- sapphire (alumina), Ag interstitial defect (Ag_i), charge 0, spin 1/2, about C3 symmetry, nucleus: O with 4 Al at 1.80 to 2.00 Å, 4.42 Å from the atom with the most spin, mean of 3 alike: r2SCAN on HSE06 geometries (remark: this charge is never the stable one; in a test radical the isotropic part was over 25% off the all-electron value) isotropic ¹⁷O HFCC -10.4 MHz, A_dip(¹⁷O) (A∥ = A_iso + 2A_dip) -0.68 MHz
- HfO2 (hafnium oxide) (Pca2_1), Si–vacancy complex (Si_Hf–Vac_O), charge +1, spin 1/2, on the O site with 4 Hf at a mean 2.18 Å, about C1 symmetry, nucleus: O with 4 Hf at 2.12 to 2.23 Å, 2.21 Å from the atom with the most spin: PBEsol on HSE06 geometries (remark: the electron may be partly the host's own) isotropic ¹⁷O HFCC -10.6 MHz, A_dip(¹⁷O) (A∥ = A_iso + 2A_dip) -3.48 MHz, CQ(¹⁷O) -1.26 MHz, Voronoi atomic spin population ρ 0.057 electrons
- monoclinic zirconia (P2_1/c), Ge–F complex (Ge_Zr–F_i), charge 0, spin 1/2, about C1 symmetry, nucleus: O with 3 Zr at 2.04 to 2.11 Å, 4.58 Å from the atom with the most spin: r2SCAN on HSE06 geometries (remark: a lower, rearranged state exists; in a test radical the isotropic part was over 25% off the all-electron value) isotropic ¹⁷O HFCC -6.32 MHz, A_dip(¹⁷O) (A∥ = A_iso + 2A_dip) -3.98 MHz